DFT results

## Si dangling-bond defect of the Si_2O≡Si type near the interface of SiO2 on Si(001), 1.2 Å into the Si from interface 1, total charge 0, reaction: Si-Cl + H2O → Si-OH + HCl
HSE06 + transition-state theory with a kT/h prefactor results
remark: one path at one site in one model; an end point may not be fully relaxed; not checked against measurements
log10 kf (kf in s⁻¹, ZPE-corrected) at 125 °C: -1.9
log10 kf (kf in s⁻¹, ZPE-corrected) at 400 °C: 4.4

## a regular Si-Si bond near the interface of SiO2 on Si0.75Ge0.25(001) strained to Si, 1.5 Å into the Si0.75Ge0.25 from interface 1, total charge 0, reaction: Si-Si + H2O → Si-OH + H-Si
RPBE + transition-state theory with a kT/h prefactor results
remark: one path at one site in one model; a route with other bond changes is lower; HSE06 and r2SCAN have different tops; not checked against measurements
log10 kf (kf in s⁻¹, ZPE-corrected) at 125 °C: -24.6
log10 kf (kf in s⁻¹, ZPE-corrected) at 400 °C: -9.1
log10 of the ZPE-corrected reverse rate constant in s⁻¹ at 125 °C: -23.8
log10 of the ZPE-corrected reverse rate constant in s⁻¹ at 400 °C: -8.6

## V_O defect in the vicinity of the polar-face 4H-SiC/nitrided SiO2 interface, 2.3 Å into the amorphous SiO2 from interface 1, the Si face, (0001), of 4H-SiC against nitrided SiO2, total charge 0, reaction: among the atoms of Si-Si + HF, a step that breaks Si-Si and F-H and forms Si-H, Si-H and Si-F
HISS + transition-state theory with a kT/h prefactor results
remark: one path at one site in one model; a more direct path may be much lower; not checked against measurements
log10 kf (kf in s⁻¹, ZPE-corrected) at 125 °C: -6.4
log10 kf (kf in s⁻¹, ZPE-corrected) at 400 °C: 1.7
log10 of the ZPE-corrected reverse rate constant in s⁻¹ at 125 °C: -6.2
log10 of the ZPE-corrected reverse rate constant in s⁻¹ at 400 °C: 1.8

## O vacancy (V_O) near the interface in La-doped HfO2 on SiO2 on Si(001), 1.0 Å into the amorphous HfO2 from interface 2, the first interface of SiO2 with HfO2, total charge 0, reaction: the O vacancy + H2 → 2 H on its cations
r²SCAN+rVV10 + transition-state theory with a kT/h prefactor results
remark: one path at one site in one model; not checked against measurements
log10 kf (kf in s⁻¹, ZPE-corrected) at 125 °C: 8.6
log10 kf (kf in s⁻¹, ZPE-corrected) at 400 °C: 10.6
log10 of the ZPE-corrected reverse rate constant in s⁻¹ at 125 °C: 0.6
log10 of the ZPE-corrected reverse rate constant in s⁻¹ at 400 °C: 5.8